First-principles data

## AsS2Sc4Se (space group P2/m, no. 10)
r²SCAN results
NN Sc–S separation: 2.58 Å
NN Sc–As separation: 2.68 Å
NN Sc–Se separation: 2.75 Å

## Ge2Ir2Tb (space group P4/nmm, no. 129)
r²SCAN results
ωp: 4.02 eV
rms band velocity at the Fermi level: 5.00 ×10⁵ m/s
interconnect figure of merit ρλ: 16.3 ×10⁻¹⁶ Ω m²
minimum plasma frequency: 2.17 eV
highest plasma frequency ωp in any direction: 4.67 eV
ρ × λ (best axis): 12.3 ×10⁻¹⁶ Ω m²

## BaPRuZn (space group P4/nmm, no. 129)
r²SCAN results
N_5d(EF) of Ba in states/(eV·Ba atom): 0.63
N_4d(EF) of Ru in states/(eV·Ru atom): 0.48
N_3d(EF) of Zn in states/(eV·Zn atom): 0.005
N_3p(EF) of P in states/(eV·P atom): 0.15

## F8Np2Tl (space group C2/m, no. 12)
r2SCAN+U results
DOS at the Fermi level: 0.76 per eV per atom

## CuP2Pd7 (space group I4/mmm, no. 139)
r²SCAN results
cell volume per atom: 14.8 Å^3/atom

## Sr3Rh3Zn (space group Cmcm)
r²SCAN results
bandwidth of hyperbolic dispersion: 0.00 eV
mean ε2 over 800–2500 nm (interband only, no Drude term): 28

## D011 nickel trialuminide
r²SCAN results
bulk modulus K: 126 GPa

## Nb2PdTa (space group P4mm, no. 99)
r²SCAN results
⟨q_Bader⟩(Ta): 0.54 e
⟨q_Bader⟩(Nb): 0.33 e
⟨q_Bader⟩(Pd): -1.20 e

## CsRbAs2S4 (space group C2)
r2SCAN+rVV10 results
electron effective mass along the b axis: 0.58 m_e
effective electron mass in the a direction: 0.61 m_e
effective electron mass along c*: 4.1 m_e

## C4H15N5O5S (space group P-1, no. 2)
r2SCAN+rVV10 results
electron band mass: 9.70 m_e

## IrRbRhSb2 (space group I-4m2, no. 119), 121Sb Mössbauer spectroscopy
r2SCAN+rVV10 results
Sb isomer shift relative to InSb: 0.65 mm/s
eQV_zz(Sb): 4.04 mm/s
main component Vzz of the EFG tensor at Sb: -9.23 ×10²¹ V/m²
asymmetry parameter η of the Sb EFG tensor: 0.10

## lutetium sesquisulfide (Lu2S3) (space group R-3c, no. 167)
r2SCAN shifted to the HSE06 gap results
E_onset (direct absorption, α = 1/μm): 3.86 eV
calculated optical absorption onset relative to Eg: 0.37 eV
E_onset (direct absorption, α = 10/μm): 3.98 eV
α_dir(589 nm): 0.00 per μm
limiting efficiency of a 0.5-micrometre-thick solar cell based on the direct absorption spectrum: 0.1 %

## Sb2O5 (space group Cmcm)
r²SCAN results
calculated spin-orbit-corrected direct band-gap energy: 1.20 eV

## Hf3NiRu2 (space group P4/mmm)
r²SCAN results
electron occupation of the 5d subshell per hafnium atom: 3.0
occupied Hf 5d band center relative to the Fermi level: -2.95 eV
electron occupation of the 3d subshell per nickel atom: 8.7
occupied Ni 3d band center relative to the Fermi level: -2.64 eV
electron occupation of the 4d subshell per ruthenium atom: 7.4
occupied Ru 4d band center relative to the Fermi level: -2.93 eV

## titanium tin carbide MAX phase
r²SCAN results
C_abs/V of a small sphere in water (400–700 nm): 13 μm²/μm³
C_abs/V of a small sphere in water (700–1350 nm): 6.6 μm²/μm³

## INiO2Sb (space group P21/m, no. 11)
r2SCAN+U+rVV10 results
hole effective mass along the b axis: 0.44 m_e
hole eff. mass (c direction): 2.0 m_e